Crystal & Method & Remark & E_m along [1-10] [eV] & E_m along [11-2] [eV] & Migration barrier along the easiest direction, referenced to bulk [eV] & Migration barrier in the easiest direction minus the bulk's, plus the segregation energy [eV] \\
\hline
in-plane migration of the substitutional Cu plus Al-site vacancy pair along the Σ3 (111)[1-10] symmetric tilt boundary of IrAl with the CsCl structure & GGA-PBEsol & not checked against measurements & 1.16 & 1.16 & -1.39 & 1.15 \\